Simulation summary

r2SCAN-D4//ωB97X-D3(BJ) run on electron-induced loss of a singly charged hydrogen cation from gas-phase HNSi leaving neutral SiN and 2 free electrons, parent molecule: iminosilylene (remark: not checked against measurements) finished: thermochemical reaction threshold ΔE(0 K) = 18.81 eV
ωB97M-V//ωB97X-D3(BJ) run on H atom elimination from GaH2Cl upon gas-phase electron capture to leave the GaHCl⁻ anion (remark: not checked against measurements) finished: thermochemical reaction threshold ΔE(0 K) = 1.31 eV
PBE0-D3(BJ)//ωB97X-D3(BJ) run on the gas-phase dissociative electron attachment e⁻ + PbCl4 → PbCl3 + Cl⁻ (remark: not checked against measurements) finished: thermochemical reaction threshold ΔE(0 K) = -1.04 eV
CCSD(T)//ωB97X-D3(BJ) run on the gas-phase ion-pair formation e⁻ + SiMe2Cl → SiMeCl⁺ + CH3⁻ + e⁻ (remark: not checked against measurements) finished: thermochemical reaction threshold ΔE(0 K) = 10.93 eV